First-principles data

crystal	space group	case	method	result
HfO2	Pca21	N_O-Sr_Hf associate, q = +2, 3-coordinate O site, point group C1	DFT (r2SCAN)	mean separation of the defect's nitrogen atom from 2 neighbouring oxygen atoms 1.357 angstrom; total spin magnetic moment 1 μ_B
beta-Ga2O3	C2/m	Ca on Ga's site next to N on O's site, charge +3, at a 6-fold site of Ga and a 3-fold site of O, C1 symmetry	PBEsol at r2SCAN's lattice	mean separation of the defect's nitrogen atom from 2 neighbouring oxygen atoms 1.353 angstrom